Si(100)-(2×1), with one H on each dimer atom, Cl atom (bonded to Nb; Cl-Nb 2.33 Å; one of 4 alike) of intact adsorbed NbCl5, coverage 0.85 per nm²
functional: r2SCAN ΔSCF on r2SCAN+rVV10 geometries
remark: not checked against measurements
initial-state part of the Cl 2p3/2 BE shift, referenced to Cl bonded to Nb in gaseous NbCl5, mean over 5 such atoms: -0.71 eV

Ga-Zn-O in the amorphous phase (Ga:Zn at. ratio 1:2), O atom (neighbours Ga at 1.87 Å (which has 3 O), Zn at 1.92 Å (4 O), Zn at 2.02 Å (4 O), Zn at 2.17 Å (5 O); 3.15 Å from the defect) at an O vacancy holding one H (charge 0; as H on metal; the missing O was bonded to 2 Ga and 1 Zn; nearest metals Ga at 1.7 Å, Ga at 2.0 Å, Zn at 2.1 Å, Zn at 2.5 Å and Zn at 3.4 Å)
functional: HSE06 on r2SCAN geometries
remark: not checked against measurements; a learned potential made the glass; this form is never the stable one in HSE06
isotropic component of the ¹⁷O hyperfine tensor: -45.0 MHz
principal ¹⁷O hyperfine coupling constant of smallest magnitude: -36.1 MHz
intermediate-magnitude principal value of the ¹⁷O hyperfine tensor: -36.4 MHz
largest-magnitude principal value of the ¹⁷O hyperfine tensor: -62.5 MHz